DFT results

| crystal | system | method | remark | energy to press the molecule through the layer, relative to the gas [eV] |
|---|---|---|---|---|
| NbI5 adsorbed on Si-terminated NbSi2(10-12) precovered with 5.2 I per nm² | 1.53 nm² cell | RPBE//rev-vdW-DF2 | a rough estimate, and no saddle; the path's top lies elsewhere | 3.87 |
| N₂O adsorbate on Ir(111) precovered with acetylacetonate (acac) at an areal density of 3.1 nm⁻² | 1.61 nm² cell, acac: acetylacetonate | r2SCAN+rVV10//rev-vdW-DF2 | the layer has a lower arrangement that the search missed; the search may have missed a lower arrangement of the layer; a rough estimate, and no saddle | 0.17 |